First-principles data

According to DFT (r2SCAN), CePd₂Al intermetallic [Pnma] has a total magnetic moment per atom of 0.00 Bohr magnetons per atom. According to DFT (r2SCAN), interstitial O in HfTi3N4 [Pm-3m] has a binding energy for single-O insertion of -0.50 eV, a ΔV on adding one O atom of 12.7 Å³ and a change in total magnetic moment of the cell on adding one O atom of 0.00 Bohr magnetons. At the r2SCANh level, Cd3Zn12RuSe16 [I-42m] shows a cell volume per atom of 23.8 Å³/atom. At the DFT (r2SCAN) level, the (001) surface of Sc3CO2 [Immm] shows a surface formation energy of 1.70 J/m2.